DFT results

* aqueous [Co(CH3S)(H2O)5]⁺, octahedral, quartet, ligand bound by 1 thiol S; ligand, in any protonation state: methanethiolate: B3LYP-D4/C-PCM with no outer waters bond length from Co to the ligand's thiol S 2.301 Å, shortest bond length from Co to water 2.185 Å, longest bond length from Co to water 2.200 Å